[HSE06-D3//r2SCAN+rVV10] SiH2(NMe2)2 adsorbed on α-quartz SiO2(0001) with 9.7 geminal silanols per nm², undissociated, 0.70 molecules/nm² (remark: the same calculation in r2SCAN+rVV10 missed its lab check): electronic adsorption energy ΔE_ads, exothermic negative = -0.64 eV
[r²SCAN] a-Ga₂O₃, O atom (bonded to 3 Ga; 3.62 Å from the defect) at interstitial H (charge -1; as a hydroxyl; nearest metals Ga at 2.4 Å, Ga at 2.5 Å, Ga at 2.5 Å, Ga at 2.6 Å and Ga at 2.9 Å) (remark: not checked against measurements; a learned potential made the glass; metals trap two of the electrons, and in HSE06 such forms are almost never as stable as charge +1; without the cell's charged background, about 0.2 eV higher per unit of positive charge; with the core hole its sign may differ): O 1s XPS binding energy shift (initial-state approximation) referenced to the mean of all O sites in the defect-free film = 0.53 eV, defect-induced initial-state shift in the O 1s binding energy of the same atom = 0.26 eV